DFT results

When La6AgN3 (#11) is calculated with r²SCAN+rVV10, the mean atomic volume is 25 Å3/atom.

When LaInMo2O8 (#164) is calculated with r²SCAN + SOC, the SOC-induced valence-band spin splitting is 0.00 meV, the valence-band linear Rashba/Dresselhaus spin-splitting coefficient is 0.00 eV Å, the magnitude of the conduction-band spin splitting is 0.00 meV and the CB spin-splitting coefficient α is 0.00 eV Å.

When Cs2BiPuO6 (#225) is calculated with r²SCAN+U, the Cs 5p orbital occupancy per atom is 5.9, the DOS-weighted average of E − E_VBM over occupied Cs 5p states is -6.21 eV, the Bi 6s orbital occupancy per atom is 1.8, the DOS-weighted average of E − E_VBM over occupied Bi 6s states is -8.63 eV, the Bi 6p orbital occupancy per atom is 1.3 and the DOS-weighted average of E − E_VBM over occupied Bi 6p states is -3.60 eV.

We ran DFT-HSE06 on Ba2NiPt4Sn3 (#115) and found that its theoretical VBM–CBM gap is 0.0 eV.

When Mn2Ni9Zn (#123) is calculated with DFT-r2SCAN, the Mn local moment is 3.51 μB and the Zn local moment is -0.04 μB.

When Li4CuPu3S8 (#166) is calculated with DFT-r2SCAN, the mean atomic volume is 20 Å3/atom.

When Cs2LiBi (#63) is calculated with r²SCAN+rVV10, the convex hull distance ΔE_hull is 2 meV atom⁻¹, the cohesive energy of the solid is 2.01 eV atom⁻¹, the mass density is 4.49 g cm⁻³ and the energy of formation including the spin-orbit interaction is -0.569 eV atom⁻¹.

When PbNi6Mn2Te3O18 (#176) is calculated with r²SCAN+U, the mean Bader basin volume V_Bader of Pb is 21.5 Å^3, the mean Bader basin volume V_Bader of Ni is 8.6 Å^3, the mean Bader basin volume V_Bader of Mn is 9.7 Å^3, the mean Bader basin volume V_Bader of Te is 8.7 Å^3 and the mean Bader basin volume V_Bader of O is 11.8 Å^3.

When Pt2CuAg (#166) is calculated with DFT-r2SCAN, the bulk elastic modulus is 196 GPa.

We ran DFT-r2SCAN on LaY4Al5 (#123) and found that its g(EF) is 0.35 per eV per atom.

We ran r²SCAN shifted to the HSE06 gap on AcP3N6 (#72) and found that its direct-transition absorption onset at α = 1 × 10⁴ cm⁻¹ is 3.94 eV, its theoretical absorption edge offset above Eg is 1.14 eV, its direct-transition absorption onset at α = 10 × 10⁴ cm⁻¹ is 4.78 eV, its α at 589 nm (direct transitions only) is 0.00 per μm and its limiting efficiency of a 0.5-micrometre-thick solar cell based on the direct absorption spectrum is 1.2 %.

When Fe2Ni6Rh (#12) is calculated with DFT-r2SCAN, the G-modulus is 96.0 GPa, the E-modulus is 251 GPa, the Poisson's ratio (μ) is 0.31, the mass density is 9.28 g cm⁻³, the K is 215 GPa and the universal elastic anisotropy index is 1.2.